Mg₂CuIn (space group P6₃/mmc, No. 194); r²SCAN; interband contribution to ε2 at 0.5 eV: 17; interband contribution to ε2 at 0.75 eV: 14; interband contribution to ε2 at 1 eV: 20; interband contribution to ε2 at 1.25 eV: 39; interband contribution to ε2 at 1.5 eV: 42; interband contribution to ε2 at 2 eV: 43
C₈H₁₈N₄O₆ (space group P2₁/c, No. 14); r2SCAN+rVV10; occupation n_2p per C atom: 2.4; mean energy of the filled carbon 2p states measured from the valence band edge: -5.24 eV; occupation n_1s per H atom: 0.6; mean energy of the filled hydrogen 1s states measured from the valence band edge: -5.46 eV; occupation n_2p per O atom: 4.7; mean energy of the filled oxygen 2p states measured from the valence band edge: -3.55 eV
C4H8Br2O2Zn (space group P21/c); r2SCAN+rVV10; elastic constant C46: 0.8 GPa
CeIrSi₃ (space group I4mm, No. 107); r²SCAN; interband contribution to ε2 at 3 eV: 18; interband contribution to ε2 at 5 eV: 9.4
Lu₂OsB₆ (space group Pbam, No. 55); r²SCAN; g(EF): 0.071 per eV per atom
AgBSe₂ (space group P-1, No. 2); r2SCAN+rVV10; hole effective mass mh* at 9° from [100]: 0.67 m_e; effective hole mass at 15 degrees from the direction perpendicular to the a–c plane: 2.0 m_e; mh* (25° from c*): 4.5 m_e
Ca₃Cu₄Si₄ (space group Immm, No. 71); r²SCAN; width of the hyperbolic frequency range: 0.00 eV; average imaginary part of the interband relative permittivity (800–2500 nm): 27
Sr₃InGe₃ (space group C2/m, No. 12); r²SCAN; occupation n_5s per In atom: 1.2; In 5s-band center vs. EF (occupied states): -6.07 eV; occupation n_5p per In atom: 2.2; In 5p-band center vs. EF (occupied states): -3.57 eV; occupation n_4s per Ge atom: 1.6; Ge 4s-band center vs. EF (occupied states): -8.30 eV